Compound & Method & Valence spin splitting [meV] & Valence spin splitting coefficient α [eV Å] & Conduction spin splitting [meV] & Conduction spin splitting coefficient α [eV Å] \\
\hline
larsenite (PbZnSiO$_{4}$) & r²SCAN + SOC & 3 & 0.08 & 5 & 0.20 \\